According to r²SCAN, cubic zinc-blende Al₀.₆₇Sc₀.₃₃N with 16.7% of the cations substituted by In (0 GPa, Al₂₄Sc₁₆In₈N₄₈ quasirandom supercell, single configuration) (remark: not checked against measurements) has an a-axis length of 4.638 Å.
At the r²SCAN+rVV10 level, polar orthorhombic (Pca21) HfO2 with Sr on 3.12% of the cation sites and compensating vacancies on 1.56% of the O sites ((001) film at +3% biaxial strain, one quasi-random Hf31SrO63 cell) (remark: not checked against measurements) shows an a-axis length of 5.401 Å, a lattice constant b of 5.173 Å and a lattice parameter c of 4.990 Å.
At the r²SCAN level, cubic zinc-blende Ga₀.₇₅Sc₀.₂₅N with 2.08% of the cations substituted by Lu (0 GPa, Ga₃₅Sc₁₂LuN₄₈ quasirandom supercell, single configuration) (remark: not checked against measurements) shows an a-axis length of 4.606 Å.
At the LDA level, Al₀.₆₇Sc₀.₃₃N:Y (16.7 cat%), layered hexagonal structure with the layers fixed flat (0 GPa, Al₂₄Sc₁₆Y₈N₄₈ quasirandom supercell, single configuration) (remark: not checked against measurements) shows an a-axis length of 3.511 Å and a lattice parameter c of 4.417 Å.